Simulation summary

## magnesium oxide, nearest-neighbor F_{O}–B_{Mg} pair, charge +1, spin 1/2, about Cs symmetry, nucleus: O with 1 B at 1.53 Å and 5 Mg at 2.09 to 2.40 Å, 1.53 Å from the atom with the most spin, mean of 2 alike
HSE06 results
isotropic ¹⁷O HFCC: -70.1 MHz
anisotropic part b of the ¹⁷O hyperfine interaction (A∥ = a_iso + 2b): -7.34 MHz
e²qQ/h for ¹⁷O: -4.25 MHz
asymmetry parameter η: 0.10
∫(ρ↑ − ρ↓) dV over the atom's Voronoi cell: 0.052 electrons
l = 0 projected spin population in the atom's PAW sphere: 0.007 electrons

## a single Si adatom on Al(110)
r2SCAN+rVV10 results
place-exchange energy with a surface atom: 0.476 eV

## interstitial Si atom in the vicinity of the SiO₂/Si₃N₄ interface, in a-Si₃N₄ 2.4 Å from interface 1, nearest neighbours 2 N + 1 O + 1 Si when q = +2, 2 N + 1 Si when q = -2
r2SCAN results
remark: one site in one model; includes a wider rearrangement of the stack; the defect moves or rebonds away from this site; the same calculation in HSE06 missed its lab check
defect effective U parameter centered on charge state +1: 0.85 eV

## the reaction HfH(cyclo[CCHCHCHCH])Cp(NH)* → HfH(cyclo[CCHCHCHCH])(Cp)* + NH* on Hf/N-terminated HfN(100)
optB88-vdW//rev-vdW-DF2 results
remark: this method puts whole depositions too far uphill
surface reaction energy ΔE, each adsorbate in its own cell: 1.57 eV

## atomic H adsorbed on Al-terminated RuAl(100) precovered with 14.9 Al per nm², slab cell with a surface area of 1.07 nm²
RPBE//rev-vdW-DF2 results
remark: the same calculation in rev-vdW-DF2 missed its lab check on clean surfaces; the layer is metastable
reaction energy of formation from gaseous H₂: -0.04 eV
adsorption energy relative to that on the clean surface (positive = destabilized): 0.12 eV

## an SnS-type monolayer of Sn2STe (Sn and S above, Sn and Te below), lowest form kept from a search in a 2×2 cell, on the polar form's lattice, space group Cmm2
r2SCAN+rVV10 results
remark: not checked against measurements; only roughly relaxed, and may have returned to the polar or another known form
absolute electrostatic potential step across it: 0.01 V
out-of-plane distance Δz between the two surface atomic planes: 2.85 angstrom

## gallium nitride, nearest-neighbor Nᵢ–Al_{Ga} pair, charge +1, Cs symmetry, local vibrational mode: the highest of 6, mainly a stretch of N-N
RPBE at r2SCAN's lattice results
harmonic frequency: 1479 1/cm

## zirconium interstitial in amorphous Ta₇₅Si₂₅, relaxed from the largest voids, site-averaged
PBEsol on r2SCAN geometries results
remark: the same calculation in r2SCAN missed its lab check; a learned potential made the glass; other atoms move most in some hops; single hops understate the barrier to diffusion
activation energy of the lowest-barrier elementary jump: 2.44 eV
insertion energy at the transition state of the easiest hop, with respect to bulk Zr: 3.94 eV